r2SCAN meta-GGA gives magnesium tantalum oxide (MgTa2O6) in P42/mnm a shear modulus of 102 GPa and a Young's modulus of 260 GPa.

r2SCAN meta-GGA predicts that the (100) surface of scandium iron iridium boride (Sc2FeIr5B2) in P4/mbm has a surface energy of 2.63 J/m2.

r²SCAN+rVV10 gives Ca3TeO6 in P21/c a magnetic moment of 0.00 μB/atom.

r2SCAN meta-GGA gives scandium cadmium silicide (Sc2Cd3Si) in Pmc21 a bulk modulus of 75 GPa.

RPBE predicts that the (0001) surface of titanium aluminum carbide (Ti5Al2C3) in R-3m has an adsorption energy of H by RPBE of -1.271 eV.

RPBE predicts that rhodium tin boride (Rh6Sn4B) in P63/mmc (remark: −1.59 eV on another face) has an adsorption energy of CO by RPBE of -1.793 eV.

the study of a defect (r²SCAN+rVV10, against HSE06's band edges, with one trapped carrier's self-interaction removed) gives the Cu_Sc defect in intermetallic Ba3ScBi3 in Cmce a defect's formation energy in mid-gap, under the growth that favours it of 1.17 eV.

r2SCAN meta-GGA gives strontium calcium silver oxide (Sr4Ca11AgO16) in I4/mmm a magnetic moment of 0.00 μB/atom.